Computed values

At the transition-state theory on optB88-vdW//r2SCAN+rVV10 level, the reaction O-[C5H13O2Si]* + Hf(NMe2)4 → O-Hf(NMe2)3* + [C5H13O2Si]NMe2 (Hf(NMe2)4 = tetrakis(dimethylamido)hafnium) at a full inhibitor layer of trimethoxy(propyl)silane (bound by Si(nPr)(OMe)3 + H* → SiC5H13O2* + CH4O; 2.8 per nm²), less one molecule per cell, on amorphous SiO2 with 4.1 OH/nm² (lateral cell area 1.45 nm², under 10 Pa of gas) (remark: not checked against measurements; an unconfirmed saddle; one patch of a glass that a learned potential made; the slab has a lower form; with estimated vibrations) shows a log10 of the first-order rate constant for reaction of the adsorbed species, in s⁻¹, at 250 °C of -10.3. According to transition-state theory on rev-vdW-DF2//r2SCAN+rVV10, the reaction [O]* + HfCp(NMe2)3 → NMe2* + [O]Hf(C5H5)(NMe2)2 (HfCp(NMe2)3 = (cyclopentadienyl)tris(dimethylamido)hafnium) at a full inhibitor layer of butanoic acid (bound by nPrCOOH → C4H7O* + O* + ½ H2; 4.0 per nm²) on bare W(110) (1.48 nm² cell, gas at 10 Pa) (remark: not checked against measurements; from a constrained structure, not a true saddle; with estimated vibrations) has a log10 of the first-order rate constant for reaction of the adsorbed species, in s⁻¹, at 250 °C of -31.4. At the transition-state theory on optB88-vdW//r2SCAN+rVV10 level, the reaction [C4H9S]* + CoCp(CO)2 → [C4H9S]Co(C5H5)(CO)* + CO (CoCp(CO)2 = dicarbonyl(cyclopentadienyl)cobalt) at a full inhibitor layer of butanethiol (bound by BuSH → C4H9S* + ½ H2; 5.7 per nm²), less one molecule per cell, on bare Ru(0001) (1.57 nm² cell, gas at 10 Pa) (remark: not checked against measurements; from a constrained structure, not a true saddle; the top may be a constrained point on the way into the layer; with estimated vibrations) shows a log10 of the first-order rate constant for reaction of the adsorbed species, in s⁻¹, at 250 °C of -1.5. According to transition-state theory on rev-vdW-DF2//r2SCAN+rVV10, the reaction [C5H9O2]* + MoCl5 → Cl* + [C5H9O2]MoCl4 at a full inhibitor layer of pivalic acid (bound by tBuCOOH + NH2* → C5H9O2* + NH3; 3.4 per nm²), less one molecule per cell, on amorphous Si3N4 with surface densities of 4.3 NH2 and 4.3 NH per nm² (lateral cell area 1.16 nm², under 10 Pa of gas) (remark: not checked against measurements; its edge-sharing tetrahedra may be unusually reactive; one patch of a glass that a learned potential made; the slab has a lower form; with estimated vibrations) has a log10 of the first-order rate constant for reaction of the adsorbed species, in s⁻¹, at 400 °C of -8.2. At the transition-state theory on optB88-vdW//r2SCAN+rVV10 level, the reaction HfCp2Cl2 → Hf(C5H5)2Cl* + Cl* (HfCp2Cl2 = dichlorobis(cyclopentadienyl)hafnium) on amorphous Al2O3 with 7.2 OH/nm² (lateral cell area 1.11 nm², under 10 Pa of gas) (remark: r2SCAN+rVV10 missed its lab check on sticking probabilities; one patch of a glass that a learned potential made; the slab has a lower form) shows a log10 of the first-order rate constant for reaction of the adsorbed species, in s⁻¹, at 250 °C of 10.9. At the transition-state theory on ωB97M-V//r2SCAN+rVV10 level, the reaction [C4H9S]* + Ru(EtCp)2 → EtCp* + [C4H9S]Ru(EtCp) (Ru(EtCp)2 = bis(ethylcyclopentadienyl)ruthenium) at a full inhibitor layer of butanethiol (bound by BuSH + OH* → C4H9S* + H2O; 3.3 per nm²), less one molecule per cell, on amorphous HfO2 with 6.7 OH/nm² (lateral cell area 1.19 nm², under 10 Pa of gas) (remark: not checked against measurements; a lower path may exist; from a constrained structure, not a true saddle; one patch of a glass that a learned potential made; the constraint may raise the top; the true top may be higher; with estimated vibrations) shows a log10 of the first-order rate constant for reaction of the adsorbed species, in s⁻¹, at 250 °C of -26.2. At the transition-state theory on optB88-vdW//r2SCAN+rVV10 level, the reaction Ru(EtCp)2 → Ru(EtCp)* + EtCp* (Ru(EtCp)2 = bis(ethylcyclopentadienyl)ruthenium) at a full inhibitor layer of benzenethiol (bound by PhSH → C6H5S* + ½ H2; 5.4 per nm²), less one molecule per cell, on bare (111) face of copper (lateral cell area 1.48 nm², under 10 Pa of gas) (remark: not checked against measurements; a surface atom is drawn up, over an unknown barrier; from a constrained structure, not a true saddle; with estimated vibrations) shows a log10 of the first-order rate constant for reaction of the adsorbed species, in s⁻¹, at 250 °C of -18.8.